DFT results

When CoSn₃PO₄ (R3m) is calculated with r²SCAN+rVV10, calibrated, the isomer shift δ(¹¹⁹Sn) is 2.75 mm/s.
When BaSn₂OF₄ (I4/mmm) is calculated with r²SCAN+rVV10, calibrated, the isomer shift δ(¹¹⁹Sn) is 3.31 mm/s.
When AlSnF₅ (Imma) is calculated with r²SCAN+rVV10, calibrated, the isomer shift δ(¹¹⁹Sn) is 1.83 mm/s.
We ran r²SCAN+rVV10, calibrated on Eu2SnF6 (I4/mmm) and found that its isomer shift δ(¹¹⁹Sn) is 4.61 mm/s.
We ran r²SCAN, calibrated on Na₆SnSb (P3̄m1) (element: Sn) and found that its isomer shift δ(¹¹⁹Sn) is 2.16 mm/s.
When CsSn2Br5 (I4/mcm) is calculated with r²SCAN+rVV10, calibrated, the isomer shift δ(¹¹⁹Sn) is 3.94 mm/s.
We ran r²SCAN+rVV10, calibrated on Gd₂SnBr₂ (P3̄m1) and found that its isomer shift δ(¹¹⁹Sn) is 1.89 mm/s.
When Sn(SO₄)Br₂ (P1̄) is calculated with r²SCAN+rVV10, calibrated, the isomer shift δ(¹¹⁹Sn) is 0.72 mm/s.